When BaAu₂ZnIn (100) (No. 119) (4.5 Å film) is calculated with vdW-DF3-opt2 (remark: doubtful: it includes the strain energy of another functional's geometry), the surface energy is 0.81 J/m2.
When the (110) surface of YAgSnTe3 (P21/m) (7.6 Å film) is calculated with r2SCAN, the surface energy is 0.30 J/m2.
We ran PBEsol on Sc₆MnGa₅ (001) (No. 71) (20.8 Å film) and found that its surface energy is 1.39 J/m2.
We ran HSE06 on Gd₂Pd₂In (100) (No. 127) (3.8 Å film) (remark: doubtful: it includes the strain energy of another functional's geometry) and found that its surface energy is 1.24 J/m2.
We ran PBEsol on Mg₃ScNi₄ (110) (No. 123) (8.7 Å film) and found that its surface energy is 1.35 J/m2.
When Y₄PdNi (001) (No. 15) (7.7 Å film) is calculated with GAM (remark: doubtful: it includes the strain energy of another functional's geometry), the surface energy is 1.17 J/m2.
We ran PET-OMat-S (machine-learned potential) on Ru₄FeIr₄ (101) (No. 139) (3.4 Å film) and found that its surface energy is 2.90 J/m2.
When ordered Hg₀.₅Zn₀.₅Se₀.₅Te₀.₅ (110) (No. 31) (7.7 Å film) is calculated with LDA, the surface energy is 0.49 J/m2.
We ran PET-OMAD-S (machine-learned potential) on RuRh₂ (001) (No. 139) (11.3 Å film) and found that its surface energy is 2.37 J/m2.
We ran HSE06 on IrNi₄ (101) (No. 87) (9.0 Å film) (remark: doubtful: it includes the strain energy of another functional's geometry) and found that its surface energy is 1.66 J/m2.
We ran MACE-MPA-0 (machine-learned potential) on the (100) surface of Ir3Co (Imm2) (6.7 Å film) and found that its surface energy is 2.73 J/m2.
We ran vdW-DF-C09 on Hf₂Nb₃TiC₆ (100) (No. 12) (14.3 Å film) (remark: doubtful: it includes the strain energy of another functional's geometry) and found that its surface energy is 3.96 J/m2.
When the (101) surface of tetragonal scheelite BiVO4 (I41/a) (9.3 Å film) is calculated with PET-OMAD-S (machine-learned potential), the surface energy is 0.45 J/m2.
When Rh₈Al (110) (No. 139) (17.0 Å film) is calculated with r²SCAN+D3(BJ) (remark: doubtful: it includes the strain energy of another functional's geometry), the surface energy is 2.87 J/m2.
When the (11-20) surface of VWAl (P3m1) (8.7 Å film) is calculated with MACE-MPA-0 (machine-learned potential), the surface energy is 2.24 J/m2.
We ran HSE06 on Rh₅CoAl₄ (110) (No. 123) (4.2 Å film) (remark: doubtful: it includes the strain energy of another functional's geometry) and found that its surface energy is 2.15 J/m2.